formula  symmetry  case  theory  remark  result
anatase titania  I4_1/amd  nickel dopant on a titanium site, net spin 1 μB at charge +1 and 0 μB at charge 0  DD-r2SCAN  the same atoms are lower as another defect; a lower electronic state was found; from an extrapolated curve; such barriers missed their lab check, and real ones can be far lower  nonradiative electron capture barrier in the Marcus approximation, charge state +1 before capture 0.51 eV
reaction Ni(tmeda)Cl2* + Al(C2H5)3* → Ni(tmeda)Cl* + Al(C2H5)3Cl* on Al-terminated NiAl(100)  -  tmeda: tetramethylethylenediamine  optB88-vdW//rev-vdW-DF2  this method puts whole depositions too far uphill  reaction energy for separately adsorbed reactants and products -0.29 eV